Simulation summary

Compound & Symmetry & Method & Long-wavelength birefringence in the independent-particle approximation with HSE06 bands & Static refractive index (HSE06, independent-particle approximation) & expt. \\
\hline
β-K$_{2}$CrO$_{4}$ & - & HSE06 with independent particles, at long wavelengths & 0.020 & 1.81 & refractive index 1.722 (tarapacaite, α, orthorhombic, single crystal, at 589 nm) \\
rhombohedral ErCu3S3 & No. 148 & HSE06 with independent particles, at long wavelengths & 0.097 & 2.67 & - \\
Sr$_{6}$SnO$_{8}$ & Fm-3m & HSE06 with independent particles, at long wavelengths & 0.000 & 1.77 & - \\
kyawthuite (BiSbO$_{4}$) & C2/c & HSE06 with independent particles, at long wavelengths & 0.068 & 2.11 & - \\
CsCuO & Cmcm & HSE06 with independent particles, at long wavelengths & 0.207 & 1.84 & - \\
NaTl$_{2}$MoF$_{6}$ & Fm-3m & HSE06 with independent particles, at long wavelengths & 0.000 & 1.73 & - \\
stannite-type Cu$_{2}$ZnSiTe$_{4}$ & - & HSE06 with independent particles, at long wavelengths & 0.090 & 2.96 & - \\
rhombohedral SmAg3Se3 & No. 148 & HSE06 with independent particles, at long wavelengths & 0.107 & 2.73 & - \\